First-principles data

With r²SCAN, we obtain for Ag6NbSbSe6Te2 in R3m an atomic volume of 33.3 Å3/atom.
With GGA-PBEsol, we obtain for orthorhombic ScYSb₂ in Pmmn an atomic volume of 26.5 Å3/atom.
With GGA-PBEsol, we obtain for rhombohedral Ga₂Zn₂LaCa₂ in R3̄m an atomic volume of 25.0 Å3/atom.
Calculations on cubic Pb₄Rb₃CsBr₁₂ in Im3̄m with PET-OMAD-S (machine-learned potential) yield an atomic volume of 40.3 Å3/atom.
With GGA-PBEsol, we obtain for orthorhombic Fe₂Ti₂Zr₂As₃ in Amm2 an atomic volume of 15.0 Å3/atom.
Calculations on Ti2PdPt in C2/m with GGA-PBEsol yield an atomic volume of 15.1 Å3/atom.
With PET-OMat-S (machine-learned potential), we obtain for orthorhombic Sc₂YGa₂InN₆ in Amm2 an atomic volume of 13.8 Å3/atom.
With r²SCAN, we obtain for orthorhombic FeZr₂Sc in Pnma an atomic volume of 20.1 Å3/atom.